Calculated properties

1. Al2SiTe (I-42d): TM hole effective mass (harmonic mean over directions) 0.275 m0
2. Mn2InGa (P4/mmm): r²SCAN (remark: doubtful) formation energy per atom -0.08 eV/atom
3. In3Ga2As5 (R3m), -1.5% biaxial strain in the (0001) plane: SevenNet-l3i5 (machine-learned potential) ΔE vs. the undeformed cell 3.784 meV/atom, half-trace of the in-plane stress tensor (compression negative) -1.509 GPa
4. MgP4O8 (P-1): r²SCAN (remark: doubtful: two programs disagree under PBEsol) lattice constant c 6.208 Å
5. AgYGaSn (Pmmm), on the lattice of MgYGaSn: DFT-LDA N(E) within ~0.2 eV of EF 0.418 states/eV per atom, mean magnitude of the group velocity on the Fermi surface 7.073 10⁵ m/s
6. Ni4InSb (C2/m): GGA-PBEsol cell volume per atom 13.5 A^3/atom
7. Mg4ZnSe2Te3 (R3m): GGA-PBEsol formation energy per atom -0.83 eV/atom
8. YInOSe2 (P4/nmm): r²SCAN+D3(BJ)-ATM (remark: doubtful) electron effective mass 2.19 m0
9. Pb2Zn2S3Te (R3m): r²SCAN cell volume per atom 27.9 A^3/atom
10. Tl3VSe3S (R3m): HSE cell volume per atom 29.8 A^3/atom
11. Ca2PF (Pmmn), +3% biaxial strain in the (001) plane, other dimensions held: MS1 ΔE vs. the undeformed cell 15.78 meV/atom, half-trace of the in-plane stress tensor (compression negative) 3.769 GPa
12. C11b Ti2Pd, biaxial ε∥ = +1.5%, (110) plane: vdW-DF3-opt2 N(E) within ~0.2 eV of EF 0.663 states/eV per atom, mean magnitude of the group velocity on the Fermi surface 3.960 10⁵ m/s, ΔE vs. the undeformed cell 5.178 meV/atom, half-trace of the in-plane stress tensor (compression negative) 3.317 GPa
13. Pd3AgCu2 (P4/mmm): r²SCAN cell volume per atom 14.2 A^3/atom
14. HfNbC2 (P-6m2): HISS (remark: without LO-TO splitting) ω_max(Γ) 719 cm-1
15. SiTe2 (Fd-3m): r²SCAN (remark: without LO-TO splitting) ω_max(Γ) 319 cm-1
16. baddeleyite TiO2, sheared by +1.5% between the [100] and [010] axes: HSE calculated E_gap 3.84 eV [observed: unstrained TiO2 (phase not stated): band gap = 3.2 eV (pure)]
17. BaSrZnAg (F-43m): PET-OMat-S (machine-learned potential) softest optical mode frequency at q = 0 (negative if unstable) 54.11 cm-1
18. SrBi2O4 (C2/m), biaxial ε∥ = -0.75%, (100) plane: PBE0+SOC calculated smallest direct gap 4.385 eV
19. LiAgGa2Se4 (I-4): r²SCAN+SOC cell volume per atom 24.1 A^3/atom
20. ZrRhBi (F-43m), under biaxial strain of +2% in the (001) plane, other dimensions fixed: RS-DDH calculated E_gap 1.09 eV
21. KRhO2 (P63/mmc): GGA-PBEsol (remark: without LO-TO splitting) ω_max(Γ) 524 cm-1
22. Cd2Hg3S5 (R3m): Stillinger-Weber (force field) cell volume per atom 25.0 A^3/atom
23. ScNi4Au (F-43m): r²SCAN+SOC N(E) within ~0.2 eV of EF 0.943 states/eV per atom
24. KMgZnBO3Cl2 (R3): SevenNet-l3i5+D3(BJ) (machine-learned potential) shear modulus (VRH average) 12.26 GPa, polycrystalline Young's modulus (Hill) 32.23 GPa, maximum phonon frequency at Γ (simulation cell) 1221 cm-1, energy relative to the composition-weighted average of KZn2BO3Cl2 and KMg2BO3Cl2 in their R32 forms -0.848 meV/atom, Hill-averaged Poisson ratio 0.314, longitudinal wave velocity of the polycrystalline aggregate 4.458 km s⁻¹